reaction AlH2(Me-amd)* → AlH(Me-amd)* + H* on Al/Ir-terminated IrAl(110), Me-amd: N,N'-dimethylacetamidinate by harmonic transition-state theory on r2SCAN+rVV10//rev-vdW-DF2 (remark: the same calculation in rev-vdW-DF2 missed its lab check on barriers; a bond is so stretched that an adsorbate may be little more than its pieces) → log10 of the forward rate constant in s⁻¹ at 200 °C 11.9, log10 of the forward rate constant in s⁻¹ at 300 °C 12.1, log10 of the forward rate constant in s⁻¹ at 400 °C 12.3, log10 of the reverse reaction rate per site in s⁻¹ at unit coverages and 300 °C 10.4
the reaction Mo(N(CH3)2)4* → Mo(CH3NCH2)(N(CH3)2)3* + H* on Mo(110) precovered with 4.6 H per nm², 1.75 nm² cell by harmonic transition-state theory on rev-vdW-DF2 (remark: this method missed its lab check on clean surfaces' barriers; may be too fast, as any rise to the separated fragments isn't counted) → log10 of the forward rate constant in s⁻¹ at 200 °C 10.3, log10 of the forward rate constant in s⁻¹ at 300 °C 10.7, log10 of the forward rate constant in s⁻¹ at 400 °C 11.0, log10 γ (reaction probability per gas-phase collision with the surface, no blocking by the layer, 300 °C) 0.0